Simulation summary

We ran r²SCAN on r²SCAN+rVV10 geometries on a Si atom (in C3H10NSi; bonded to N and 3 C) of the adsorbed product of the step SiMe3(NHSiMe3) → SiMe3* + NHSiMe3* on pristine TiN(100) (coverage 0.86 per nm²) (remark: the program warned about the relaxation's electronic state; the product may have lower forms; the hole is probably overscreened in this small cell) and found that its Bader charge of Si (with the core hole, counting its charge) is 2.24 e and its adsorbate's gain of Bader electrons with the core hole (which overstates the charge transfer) is 0.43.

When Hf on Y's site in cubic Y2O3 in Ia-3 (charge 0, spin 1/2, on the Y site with 6 O at a mean 2.28 Å, about C1 symmetry, nucleus: Hf with 6 O at 2.06 to 2.14 Å, part of the defect, 3.5 Å from the atom with the most spin) is calculated with DD-PBE0 on HSE06 geometries (remark: hardly checked against measurements for such a metal; the isotropic part lacks core polarization), the isotropic ¹⁷⁷Hf hyperfine coupling a is 16.0 MHz and the axial ¹⁷⁷Hf hyperfine coupling b (A∥ = a + 2b) is 0.23 MHz.

We ran r²SCAN+rVV10 on a surface Zr atom (bonded to 6 O, and to O of the adsorbate; 1.3 Å below the adsorbate-free surface's top heavy atom) beside intact adsorbed MeSO3H on ZrO<sub>2</sub>(-111) (monoclinic, hydroxylated, bridging OH at 4.5 nm⁻²) (coverage 0.75 per nm²) (remark: at best metastable, as a reacted form is lower; a bond of the surface opens) and found that its shortest bond length Zr-O is 2.05 Å, its longest bond length Zr-O is 2.35 Å and its bond length Zr-O (to the adsorbate) is 2.27 Å.

We ran DFT-r2SCAN on Cl bound to the N vacancy in HfN in Fm-3m (Cl next to 6 Hf and 12 N) and found that its vibrational energy ħω of Cl in the fixed host (lowest of three modes) is 43 meV, its vibrational energy ħω of Cl in the fixed host (middle of three modes) is 43 meV and its vibrational energy ħω of Cl in the fixed host (highest of three modes) is 43 meV.